First-principles data

Within PBE, the neutral mercury self-interstitial in tetragonal HgBa<sub>2</sub>CuO<sub>4</sub> (space group P4/mmm) (supercell size: 32 atoms, reference: pure elements) (remark: doubtful: it includes the strain energy of another functional's geometry) is found to have a formation enthalpy of 1.36 eV.